{"formula": "kotulskite (palladium monotelluride)", "case": "uniaxial [0001] strain of -2.25%", "xc": "r2SCAN+SOC", "density of electronic states g(E) within roughly 0.2 eV on either side of the Fermi level [states/eV per atom]": 0.524, "⟨vF⟩ [10⁵ m/s]": 5.416, "strain energy [meV/atom]": 3.628, "σ_uniaxial (tensile > 0) [GPa]": -2.448}
{"formula": "CdLiPSe4", "sg": "No. 82", "xc": "BEEF-vdW", "ΔEf [eV/atom]": -0.50}
{"formula": "AlInLi2Se4", "sg": "No. 82", "xc": "HSE06", "calculated lowest direct band-gap energy E_dir [eV]": 3.208, "hole effective mass mh* harmonically averaged over directions [m0]": 0.659}
{"formula": "orthorhombic CuO2Sr", "case": "under biaxial strain of -2% in the (010) plane", "xc": "r²SCAN", "atomic volume [Å³/atom]": 13.9}
{"formula": "Ac4Br4S3Se", "sg": "No. 121", "xc": "r²SCAN", "atomic volume [Å³/atom]": 32.7}
{"formula": "Al3As2InN2", "sg": "No. 156", "case": "sheared by +3.6% between the [1-100] and [11-20] axes", "xc": "HSE06", "calculated band gap [eV]": 0.00}
{"formula": "BiCs2K2PZn", "sg": "No. 160", "xc": "r²SCAN", "ΔEf [eV/atom]": -0.49}
{"formula": "AsBeRb", "sg": "No. 187", "xc": "PET-OMAD-S (machine-learned potential)", "atomic volume [Å³/atom]": 23.7}